Computed values

Within r²SCAN+rVV10, Bi2AgY (P4/nmm) is found to have an yttrium 4d occupation number per atom of 2.1, a mean energy of the filled yttrium 4d states measured from the Fermi level of -2.41 eV, a silver 4d occupation number per atom of 9.8, a mean energy of the filled silver 4d states measured from the Fermi level of -4.98 eV, a bismuth 6s occupation number per atom of 1.7 and a mean energy of the filled bismuth 6s states measured from the Fermi level of -11.13 eV.
Within DFT-r2SCAN, Nb5Ge2As (I4/mcm) is found to have an absorption cross section per particle volume (C_abs/V) for a small sphere immersed in water, 400 to 700 nm of 14 μm²/μm³ and an absorption cross section per particle volume (C_abs/V) for a small sphere immersed in water, 700 to 1350 nm of 5.8 μm²/μm³.
Within r²SCAN+rVV10, AuCuRb2S2 (C2/m) is found to have a magnitude of the Cu quadrupole coupling constant of 43.7 MHz, a maximum copper nuclear quadrupole resonance (NQR) frequency of 22.2 MHz, a Vzz(S) of 9.04 ×10²¹ V/m², a sulfur electric field gradient (EFG) asymmetry parameter of 0.84, a magnitude of the S quadrupole coupling constant of 15.2 MHz and a maximum sulfur nuclear quadrupole resonance (NQR) frequency of 8.44 MHz.
Within DFT-r2SCAN, GaTi4C3 MAX phase is found to have a carbon 2p occupation number per atom of 3.4 and a mean energy of the filled carbon 2p states measured from the Fermi level of -3.29 eV.
Cs2CeS3 (Cmcm) was studied in r²SCAN+rVV10, where its hole effective mass along the c axis equals 1.0 m_0, its m*h,b equals 2.0 m_0 and its a-axis hole effective mass equals 15 m_0.
Within DFT-r2SCAN, the 155Gd Mössbauer spectrum of Co5GdP3 (Pnma) is found to have an isomer shift δ at the Gd site referred to a source embedded in SmPd3 of 0.50 mm/s, a Gd Mössbauer quadrupole coupling constant e²qQ of -1.41 mm/s, a Vzz(Gd) of -3.20 ×10²¹ V/m² and a gadolinium electric field gradient (EFG) asymmetry parameter of 0.86.
C12H17NOZn (P-1) was studied in r²SCAN+rVV10, where its electron effective mass me* at 4° to [1−10] equals 2.5 m_0, its electron effective mass along a direction 19° from [001] equals 12 m_0 and its electron effective mass me* at 15° to [11−1] equals 17 m_0.
Within DFT-r2SCAN, Ca2Cu3ZnGa4 (P-4m2) is found to have a bulk modulus B0 of 77 GPa.
Within DFT-r2SCAN, ScTa6C3S6 (C2/m) is found to have a nearest-neighbour bond length d(Ta–C) of 2.22 angstrom, a nearest-neighbour bond length d(Ta–S) of 2.53 angstrom and a nearest-neighbour bond length d(Sc–S) of 2.55 angstrom.
In3Ag3Ca (Pmmn) was studied in DFT-r2SCAN, where its absorption cross section per particle volume (C_abs/V) for a small sphere immersed in water, 400 to 700 nm equals 16 μm²/μm³ and its absorption cross section per particle volume (C_abs/V) for a small sphere immersed in water, 700 to 1350 nm equals 3.4 μm²/μm³.
ZnSrGe2O6 (C2/c) was studied in DFT-r2SCAN, where its theoretical density equals 4.53 g/cm3.
Sc3PTe2 (C2/c) was studied in DFT-r2SCAN, where its CIELAB lightness L* equals 59, its CIELAB a* (+ red, − green) equals -2, its CIE 1976 b* coordinate equals -7 and its CIELAB chroma equals 8.
Within DFT-r2SCAN, Cu2NiCa (R3m) is found to have a Vzz(Ca) of -3.76 ×10²¹ V/m², a calcium electric field gradient (EFG) asymmetry parameter of 0.00, a magnitude of the Ca quadrupole coupling constant of 3.71 MHz, a maximum calcium nuclear quadrupole resonance (NQR) frequency of 0.796 MHz, a Vzz(Ni) of 2.97 ×10²¹ V/m² and a nickel electric field gradient (EFG) asymmetry parameter of 0.00.
Within DFT-r2SCAN, Pu2NiSrN4 (Cmcm) is found to have a Fermi-level density of states of 0.36 per eV per atom.
Within r²SCAN+rVV10, MnAg2SiSe4 (I-42m) is found to have a Pugh's ratio B/G of 4.44, a longitudinal sound velocity of 3.81 km s⁻¹, a shear-wave speed cs of 1.58 km s⁻¹, a mean acoustic wave velocity of 1.79 km s⁻¹, a Debye characteristic temperature of 184 K and a minimum lattice thermal conductivity of 0.46 W m-1 K-1.
KNa2P3O6N3H3·2H2O (P-1) was studied in DFT-r2SCAN, where its electron density-of-states effective mass equals 0.52 m_0, its Nc at 300 K equals 9.5e+18 cm⁻³, its ΔE to next CB equals 1.37 eV, its hole DOS effective mass equals 21 m_0, its Nv at 300 K equals 2.4e+21 cm⁻³ and its energy separation between the two highest valence bands equals 0.00 eV.